Calculated properties

HISS+SOC run on La-Ag-Ga compound La2AgGa3 [P3m1] finished: V/N = 24.0 Å3/atom